Simulation summary

Formula; System; Theory; Remark; Bond length d(O-H) [Å]; Minimum bond distance r_min(O–Al) [Å]; max. O-Al bond distance [Å]; O–Al bond length to the adsorbate [Å]; H-to-acceptor separation in the H bond donated to oxygen [Å]
hydroxylated α-Al2O3(0001), with 15.3 bridging OH per nm²; "surface O atom (bonded to H and 2 Al, and to Al of the adsorbate; donating an H bond to O; 0.2 Å above the adsorbate-free surface's top heavy atom) beside the adsorbed product of the step O-H* + AlMe3 → O-AlMe2* + CH4, coverage 0.73 per nm²"; r2SCAN+rVV10; the product may have lower forms; 0.97; 1.89; 2.21; 1.91; 2.05